First-principles data

DFT-PBEsol run on rutile TiO2, (100) film strained 50% of the way to the lattice of SnO2, space group Pnn2, the ideal rutile cell's axes (remark: not checked against measurements) finished: a-axis length = 4.459 angstrom, b = 4.681 angstrom, lattice constant c = 3.075 angstrom, V_cell/Z = 32.09 Å3
ωB97M-V//ωB97X-D3(BJ) run on gaseous SnH2(NCO), name: dihydrido(isocyanato)tin (remark: not checked against measurements) finished: adiabatic ionisation potential (AIP) = 7.76 eV
PBEsol on r2SCAN geometries run on ZnO (P63mc), interstitial Na at the prismatic stacking fault on (11-20), with a shift of 1/2[1-101], charge +1 (remark: not checked against measurements) finished: defect–fault interaction energy at the energetically preferred fault site, negative if attractive = -1.618 eV
PBEsol + defect scattering theory run on Al2Pt (Fm-3m, #225), chlorine-on-platinum substitution (remark: not checked against measurements) finished: specific residual resistivity (dilute limit) = 14.0 μΩ cm per at.%
ωB97M-V/SMD//B3LYP-D4 run on first transition state in the aqueous cleavage of the Si-Si bond of SiH2(OH)-Si(OH)3 (a cluster model of silicon) by HF2⁻, 3 further explicit waters, etchant at 1 mol/L, associative path; at this point: Si-F forms and H transfer finished: Wiberg bond index of the Si–Si bond to the leaving group = 0.85, intrinsic atomic orbital partial charge on the central silicon atom = 0.70 e, leaving Si atom charge (IAO) = 1.53 e, Wiberg bond index of the forming Si–F bond = 0.09
r2SCAN-D4//ωB97X-D3(BJ) run on the gas-phase ion-pair formation e⁻ + SiMe3(OAc) → SiMe3⁺ + OAc⁻ + e⁻ (remark: not checked against measurements) finished: E_th (thermochemical, 0 K) = 8.22 eV
ωB97M-V//r2SCAN+rVV10 run on Al2O3(0001) (α phase, bare surface), etch step (*F)2(*O)3AlF → the surface without it + AlF3(g) (AlF3 leaving; once the site has reacted with 3 HF), surface unit cell of 1.37 nm² (remark: not checked against measurements; other bonds change too) finished: ΔE_rxn (to separated products) = 5.97 eV, energy of the desorbed gaseous product relative to its adsorbed state = 4.68 eV
HSE06 on r2SCAN+rVV10 geometries run on monoclinic (P21/c) HfO2 where V occupies 6.25% of the cation sites and N occupies 3.12% of the anion sites, 0 GPa, Hf30V2O62N2 quasirandom supercell, single configuration (remark: not checked against measurements) finished: ΔE_HOMO relative to the polar Pca2_1 phase, aligned at the anions = -0.05 eV, ΔE_CBM vs polar Pca21 phase (anion alignment) = 0.13 eV
rev-vdW-DF2 run on BH2(ads) on Rh(111) with an initial acetylacetonate coverage of 1.3 per nm², 1.57 nm² cell, acac: acetylacetonate (remark: this method missed its lab check on clean surfaces; a bond is so stretched that an adsorbate may be little more than its pieces; the clean surface's cell may differ in width) finished: change in adsorbate binding energy from the clean surface (positive = weakened, negative = strengthened) = -0.01 eV
hybrid DFT (HSE06) run on interstitial H near the interface of orthorhombic Hf0.5Zr0.5O2(100) on amorphous Al2O3, 2.5 Å into the amorphous Al2O3 from interface 2, bonded to 1 O at charge +1, bonded to 2 Al at charge -1 (remark: one site in one model; a metastable level; this method missed its lab check; includes rebonding) finished: vertical level above valence band of orthorhombic Hf0.5Zr0.5O2 (charge 0 to -1) = 5.05 eV, E_relax after vertical transition (0 → -1) = 3.23 eV, vertical level above valence band of orthorhombic Hf0.5Zr0.5O2 (charge -1 to 0) = 0.20 eV, E_relax after vertical transition (-1 → 0) = 1.62 eV, total mass-weighted displacement, 0/-1 = 8.6 amu^½ Å
r2SCAN-D4//ωB97X-D3(BJ) run on the gas-phase dissociative electron attachment e⁻ + ZrEtCl → ZrCl⁻ + C2H5 (remark: not checked against measurements; a ground state's spin is unsure) finished: E_th (thermochemical, 0 K) = 1.88 eV
DFT-PBEsol run on rutile TiO2 codoped with 1 Gd_Ti and 1 F_O per 8 f.u., configuration: lowest energy found, geometry: stress-free, space group: P1, axes: ideal rutile with a ≤ b, single domain, 0 K, fixed strain (remark: the same calculation in r2SCAN+rVV10 missed its lab check; the cell is polar, so this may be a frozen ferroelectric's response; undoped rutile TiO2 comes out much too soft) finished: average static dielectric constant = 42.2, static dielectric tensor component ε_aa = 36.1, ε_b(0) = 38.9, static relative permittivity along the c axis = 51.6
r2SCAN+rVV10 run on polar o-phase (Pca21) ZrO2 (001) film with 4 layers of metal ions and vacuum on both sides, polar axis along c, 1×2 supercell, 1 O²⁻ transferred from the negative to the positive surface per 53 Å² (remark: not checked against measurements; it may have no barrier to the lower form; only metastable; the k-mesh can miss a band edge) finished: electron affinity (EA) based on the bulk conduction band edge, on the face with positive polarisation charge = 2.67 eV, depth of the bulk conduction band minimum below the vacuum level of the negative polar face = 3.54 eV
DFT-PBEsol run on wurtzite Al0.75Sc0.25N:C,O (4.17% C and 4.17% O on an anion-site basis), 0 GPa, Al36Sc12C2N44O2 quasirandom supercell, single configuration finished: √(C_33^D/ρ) = 8.86 km/s
ωB97X-D3(BJ) run on gaseous Cu(NH2)(acac), name: (acetylacetonato)(amido)copper finished: Cu Hirshfeld charge = 0.56 e, Hirshfeld partial charge on the amido ligand = -0.21 e, net Hirshfeld charge on the acetylacetonato ligand = -0.36 e, unpaired spin population on copper from Hirshfeld analysis = 0.54, Hirshfeld-integrated spin density on the amide (NH2) ligand = 0.36, Hirshfeld spin population on the acetylacetonato ligand = 0.10
DFT (r2SCAN) run on an extra Ru atom in hydrogenated amorphous silicon, with 10% H, charge -1, Fermi level at mid-gap, mean over cells' lowest sites (remark: not checked against measurements; a learned potential made the glass; an electronic state is unsure; the glass settled further in some cells) finished: solution energy referenced to bulk Ru = -0.76 eV, incorporation energy relative to an isolated Ru atom = -7.03 eV
PBE0-D3(BJ)//ωB97X-D3(BJ) run on gas-phase ion-pair formation e⁻ + Ga(C5Me5)Me2 → GaMe2⁺ + C5Me5⁻ + e⁻ (remark: not checked against measurements) finished: E_th (thermochemical, 0 K) = 7.31 eV
harmonic transition-state theory on r2SCAN+rVV10//rev-vdW-DF2 run on decomposition of adsorbed CH3NH2 to adsorbed CH3 and adsorbed NH2 on the Mo(111) surface (remark: the same calculation in rev-vdW-DF2 missed its lab check on barriers) finished: decadic logarithm of the forward rate coefficient in s⁻¹ at 200 °C = -2.6, decadic logarithm of the forward rate coefficient in s⁻¹ at 300 °C = 0.1, decadic logarithm of the forward rate coefficient in s⁻¹ at 400 °C = 2.0, log10 of the reverse reaction rate per site in s⁻¹ at unit coverages and 300 °C = -11.0, common logarithm of the reaction probability per molecule striking the surface from the gas at 300 °C = -4.4
DFT (r2SCAN) run on Si substituting for Co at the Σ9 (221)[1-10] symmetric tilt grain boundary in fluorite CoSi2, occupying an Co lattice site 1.4 Å away from the interface plane, one antisite in 1.27 nm² (remark: not checked against measurements) finished: segregation energy relative to a substitutional site in bulk CoSi2 (negative = favorable segregation) = 0.33 eV
ωB97M-V//ωB97X-D3(BJ) run on fragmentation of gas-phase NbO(NH2)3⁺ to NH2⁺ and neutral NbO(NH2)2 (remark: not checked against measurements) finished: dissociation energy at 0 K = 6.32 eV
rev-vdW-DF2 run on diffusion of the Al self-interstitial in bulk NiAl (remark: the same calculation in r2SCAN missed its lab check; the defect's lowest form includes an antisite, and might come apart) finished: migration energy = 0.29 eV
a collision-limit estimate on ωB97M-V//PBE0-D3(BJ) with Lindemann falloff run on gas-phase reaction Al(CH3CH(CH2)CH3)I2 → Al(CH3CHCH2)I2 + CH3 (remark: not checked against measurements) finished: log10 of an upper bound on the rate constant in s⁻¹ at 300 °C, in 100 Pa of N2 = -10.9
transition-state theory on HSE06-D3(BJ)//r2SCAN+rVV10 run on a-SiO2 with a surface OH coverage of 4.1 per nm², reaction O-H* + HfCp(NMe2)3 → O-Hf(C5H5)(NMe2)2* + HNMe2 (HfCp(NMe2)3 = (cyclopentadienyl)tris(dimethylamido)hafnium) at a full inhibitor layer of methanesulfonic acid (bound by MeSO3H + OH* → CH3SO3* + H2O; 3.4 per nm²), 1.45 nm² supercell, gas pressure 10 Pa (remark: not checked against measurements; from a constrained structure, not a true saddle; one patch of a glass that a learned potential made; the slab has a lower form; with estimated vibrations) finished: log10[k(250 °C)/s⁻¹] for the adsorbed precursor state reacting = -14.1
RPBE on r2SCAN+rVV10 geometries run on Sn/h-BN free-standing monolayer with a pentagon-heptagon grain boundary, tilt angle 21.8°, homoelemental B-B bonds (one Sn atom) (remark: the same calculation in r2SCAN+rVV10 missed its lab check) finished: E_bind at the most favourable binding site, free-atom reference, positive when bound = 0.38 eV, energy at the penetration transition state, referenced to the free atom = 5.02 eV, energy at the most stable site relative to an adatom on the pristine sheet = -0.34 eV, energy change from an adatom on the pristine sheet to the transition state for crossing the sheet = 5.06 eV